Computed values

Calculations on polar orthorhombic (Pca21) Hf₀.₅Zr₀.₅O₂ with Ce on 6.25% of the cation sites (on a (001) polar-phase template at -2% epitaxial strain, in its own energetically favored orientation, one Hf₁₅Zr₁₅Ce₂O₆₄ quasirandom configuration) with PBEsol (remark: not checked against measurements) yield a relative energy (polar Pca2_1 film = 0) of -22.9 meV per formula unit. Calculations on P21/c ZrO₂ with 6.25% of the cations replaced by Ge (on a (001) polar-phase template at 0% epitaxial strain, in its own energetically favored orientation, one Zr₃₀Ge₂O₆₄ quasirandom configuration) with r2SCAN (remark: not checked against measurements) yield a relative energy (polar Pca2_1 film = 0) of -19.2 meV per formula unit.